formula & symmetry & system & functional & result \\
\hline
Ru3Co2Al5 & P2/m & +1% uniaxial strain along [100] & GGA-PBE & density of states N(E) averaged over approximately E_F ± 0.2 eV 0.628 states/eV per atom; strain energy 0.959 meV per atom; tension-positive uniaxial stress 2.543 GPa \\
Ti₂AlLiO₆ & Pmm2 & under 6 GPa & LDA & computed minimum direct energy gap 1.566 eV \\
AlGaY₂O₆ & R3 & - & GGA-PBEsol & mass density 5.340 g/cc; average nearest-neighbor distance 1.992 Å; unit-cell parameter a 5.282 Å; c-axis length 14.31 Å; average of the 6 shortest interatomic distances from the Y site 2.271 Å \\
AgLaO2 & R-3m & - & LDA & computed E_g 1.7 eV \\
MnCo₂CuGe₂ & P3̄m1 & shear strain of +2.25% between the [11̄00] and [0001] directions & GGA-PBEsol & net spin moment 0.6 μB per atom \\
CuIn₂ & Fm3̄m & +0.8% uniaxial strain parallel to [001] & PET-OMat-S (machine-learned potential) & mean atomic volume 22 Å³/atom \\
CdHgS2 & P-4m2 & - & PET-OMat-S (machine-learned potential) & elastic stiffness coefficient c44 25.39 GPa \\
PdAg2ZnAl4 & Amm2 & -1.6% biaxial strain in the (010) plane & GGA-PBEsol & mean atomic volume 16 Å³/atom \\